Within r²SCAN+U, triclinic K3Mn2Sb3O12 (P1) is found to have a formation enthalpy of -1.86 eV per atom.